First-principles data

wet-etch step in which HF in water breaks the Ga-P bond of the GaP cluster model Ga(OH)₂(H₂O)-PH₂, no further explicit waters, etchant at 1 mol/L, a path on which the metal first binds the new group; DLPNO-CCSD(T)/CBS//B3LYP-D4 plus ωB97M-V/SMD solvation (remark: this method missed its lab check; includes the metal's uptake of water; the metal may hold too few waters); free energy of the product complex with respect to the isolated reactants at 25 °C -33.7 kJ mol⁻¹
Si–N bond-breaking reaction between HF and Si(OH)₃-N(SiH₃)₂ (silicon nitride in the cluster approximation) under aqueous conditions, 3 additional explicit water molecules, 1 M etchant, associative mechanism; PBE0-D3(BJ)/SMD//B3LYP-D4 (remark: this method missed its lab check); free energy of the product complex with respect to the isolated reactants at 25 °C -26.5 kJ mol⁻¹
Si–Si bond scission by OH⁻ in water for the silicon model cluster SiH₂(OH)–SiH₃, 3 additional explicit water molecules, 1 M etchant, associative mechanism; ωB97M-V/C-PCM//B3LYP-D4 (remark: this method missed its lab check); free energy of the product complex with respect to the isolated reactants at 25 °C -115.8 kJ mol⁻¹
the aqueous cleavage of the Ge-H bond of Ge(GeH3)(OH)2-H (a cluster model of germanium) by OH⁻, 3 further explicit waters, etchant at 1 mol/L, associative path; LC-ωPBE-D3(BJ)/SMD//B3LYP-D4 (remark: this method missed its lab check); free energy of the product complex with respect to the isolated reactants at 25 °C 0.1 kJ mol⁻¹
the aqueous cleavage of the Si-O bond of Si(OH)3-OAl(OH)3⁻ (a cluster model of a silicate of Al) by HF2⁻, 3 further explicit waters, etchant at 1 mol/L, associative path; LC-ωPBE-D3(BJ)/SMD//B3LYP-D4 (remark: this method missed its lab check; continuum solvation is poor at so high a charge; includes the metal's uptake of water; the metal may hold too few waters; forms with a further bridge, which can be much lower, were left out); free energy of the product complex with respect to the isolated reactants at 25 °C 26.1 kJ mol⁻¹
aqueous-phase reaction of F⁻ with Si(OH)₃-SiH₃ (Si cluster model) that breaks the Si-Si bond, 3 additional explicit water molecules, 1 M etchant, associative mechanism; DLPNO-CCSD(T)/CBS//B3LYP-D4 plus ωB97M-V/SMD solvation (remark: this method missed its lab check); free energy of the product complex with respect to the isolated reactants at 25 °C -84.9 kJ mol⁻¹
Si–N bond cleavage by F⁻ in the silicon nitride cluster model Si(NHSiH₃)(NH₂)₂-NH₂ in aqueous solution, 3 additional explicit water molecules, 1 M etchant, associative mechanism; DLPNO-CCSD(T)/CBS//B3LYP-D4 plus ωB97M-V/SMD solvation (remark: this method missed its lab check); free energy of the product complex with respect to the isolated reactants at 25 °C -3.1 kJ mol⁻¹
Si–Si bond scission by OH⁻ in water for the silicon model cluster Si(SiH₃)₂(OH)–SiH₃, 3 additional explicit water molecules, 1 M etchant, associative mechanism; PBE0-D3(BJ)/SMD//B3LYP-D4 (remark: this method missed its lab check); free energy of the product complex with respect to the isolated reactants at 25 °C -73.5 kJ mol⁻¹
the aqueous cleavage of the Si-O bond of Si(OPO(OH)2)(OSiH3)2-OSiH3 (a cluster model of SiO2) by water (helped by H3PO4), 3 further explicit waters, etchant at 1 mol/L, associative path; ωB97M-V/C-PCM//B3LYP-D4 (remark: this method missed its lab check); free energy of the product complex with respect to the isolated reactants at 25 °C 25.7 kJ mol⁻¹
aqueous cleavage of the Si-O bond of Si(OPO(OH)2)(OSiH3)2-OSiH3 (a cluster model of SiO2) by HF with H3O⁺, microsolvated by 3 additional H2O, c(preassociated etchant) = 1 mol/L, associative path; LC-ωPBE-D3(BJ)/SMD//B3LYP-D4 (remark: this method missed its lab check); free energy of the product complex with respect to the isolated reactants at 25 °C -3.5 kJ mol⁻¹
HF₂⁻-induced splitting of the Hf–O bond in a water-solvated hafnium silicate cluster (HfF₃-OSi(OH)₃), extra explicit waters: 3, etchant: 1 M, path: new group binds to the metal first; PBE0-D3(BJ)/SMD//B3LYP-D4 (remark: this method missed its lab check; includes the metal's uptake of water; the metal may hold too few waters; forms with a further bridge, which can be much lower, were left out); free energy of the product complex with respect to the isolated reactants at 25 °C -126.1 kJ mol⁻¹
the aqueous cleavage of the Si-O bond of Si(OH)3-OSi(OH)3 (a cluster model of SiO2) by HF2⁻, 3 further explicit waters, etchant at 1 mol/L, associative path; ωB97M-V/SMD//B3LYP-D4 (remark: this method missed its lab check); free energy of the product complex with respect to the isolated reactants at 25 °C -3.3 kJ mol⁻¹